Computed values

Si_Ge in chalcopyrite MgGeAs2 (1 in 8) was studied in vdW-DF, where its calculated widest DOS gap near the Fermi level E_F equals 0.916 eV and its calculated highest occupied to lowest unoccupied eigenvalue gap equals 0.916 eV.

Within PBEsol, the (11-20) WTaN2 surface (space group #156) (7.5 Å film) (remark: doubtful: the gap is so narrow that the bands may be crossed or inverted) is found to have a calculated smallest direct gap of 0.074 eV.

the (001) SnIn4Mg4 surface (space group #139) (6.6 Å film) was studied in PBEsol+D3(BJ) (remark: doubtful: it includes the strain energy of another functional's geometry), where its γ_surf equals 0.98 J/m2.

Within r2SCAN, AgBF5 (space group P4/n) is found to have an electronic DOS in a window of about ±0.4 eV centered on the Fermi energy of 0.104 states/eV per atom.

the (001) VHfGe surface (space group #129) (7.2 Å film) was studied in HSE06, where its electronic DOS in a window of about ±0.2 eV centered on the Fermi energy equals 1.149 states/eV per atom.

the (11-20) Ca3N2 surface (space group #164) (7.7 Å film) was studied in r2SCAN, where its electron affinity χ equals 1.91 eV.

Cs2PtIClBr2 (space group Pm) was studied in r2SCAN, where its arithmetic mean of the Voigt and Reuss shear moduli equals 5.70 GPa, its Hill Young's modulus E_H equals 14.25 GPa, its excess enthalpy over a mechanical mixture of Pmm2 Cs2PtCl2Br2 and Pmm2 Cs2PtI2Br2 equals 0.163 meV per atom, its VRH Poisson's ratio equals 0.249, its longitudinal sound speed in the polycrystalline material equals 1.980 km s⁻¹ and its v_t (polycrystal) equals 1.144 km s⁻¹.

Within WC, MnP-type ZrTe is found to have an electronic DOS in a window of about ±0.2 eV centered on the Fermi energy of 0.435 states/eV per atom.

A sheet of MgMn2O8 (space group P-3m1) (1 layer) was studied in mTASK, where its electron affinity χ equals 6.36 eV.

Neutral V_Zn (site 3 of 3) in Al3Zn4CuLa2 (space group #115) (30-atom cell, from the pure elements) was studied in PBEsol, where its formation energy equals 1.19 eV.

HfTaNiSi2 (space group C2/m) was studied in HSE06, where its calculated E_gap equals 0.00 eV.

The (110) surface of IrCoGa2 (space group P4/mmm) (4.2 Å film) was studied in LDA, where its work function equals 5.07 eV.

Bi2MgBa2 (space group #72) was studied in HSE06, where its mean atomic volume equals 39.7 Å^3/atom.

Within HSE06, neutral V_Si (next to 5 Mo, 1 Si and 3 Zr) in Mo3Zr2Si4 (space group #14) (36-atom cell, from the pure elements) (remark: doubtful: it includes the strain energy of another functional's geometry) is found to have a formation energy of 2.58 eV.

VNbLi2Se4 (space group #187) was studied in PBEsol, where its heat of formation equals -1.06 eV per atom.

Li_Pd in Al2Cu2PdIrTi2 (space group #115) (1 in 4) was studied in PBEsol, where its electronic DOS in a window of about ±0.4 eV centered on the Fermi energy equals 0.551 states/eV per atom.